{"compound": "InGaZnO4", "space_group": "P2/m", "system": "Va_Zn-Va_O associate, cation-ordered model, O sublattice site surrounded by 2 Ga + 2 Zn at 1.99 Å on average, spin moment 0 μB at charge +2 and 1 μB at charge +1, higher-energy local minimum at charge +1", "method": "HSE06 + one-dimensional multiphonon theory", "remark": "one charge is never the lowest (negative U); such values missed their lab check badly, and real capture can be far faster", "hole capture cross section by direct multiphonon emission at 300 K for the defect in charge state +1 [cm²]": 1e-24, "hole capture cross section by direct multiphonon emission at 450 K for the defect in charge state +1 [cm²]": 5.2e-23, "direct multiphonon hole capture coefficient at 300 K for the defect in charge state +1 [cm³/s]": 8.2e-18}
{"compound": "w-AlN", "system": "point defect C_N, total spin moment of 2 μB in the +1 charge state and 1 μB in the 0 charge state", "method": "r2SCAN + one-dimensional multiphonon theory with HSE06 coupling", "remark": "such values missed their lab check badly, and real capture can be far faster", "hole capture cross section by direct multiphonon emission at 300 K for the defect in charge state 0 [cm²]": 3.3e-16}
{"compound": "wurtzite GaN", "system": "point defect N_i, total spin moment of 1 μB in the 0 charge state and 0 μB in the -1 charge state", "method": "r2SCAN + one-dimensional multiphonon theory with HSE06 coupling", "remark": "other routes probably dominate; such values missed their lab check badly, and real capture can be far faster", "direct multiphonon electron capture cross-section at 300 K, charge state 0 [cm²]": 2.7e-20, "hole capture cross section by direct multiphonon emission at 300 K for the defect in charge state -1 [cm²]": 7.5e-21}
{"compound": "monoclinic HfO2", "system": "point defect Cu_i, total spin moment of 1 μB in the 0 charge state and 0 μB in the -1 charge state", "method": "r2SCAN + one-dimensional multiphonon theory with HSE06 coupling", "remark": "one charge is never the lowest (negative U); such values missed their lab check badly, and real capture can be far faster", "direct multiphonon electron capture cross-section at 300 K, charge state 0 [cm²]": 2.1e-14}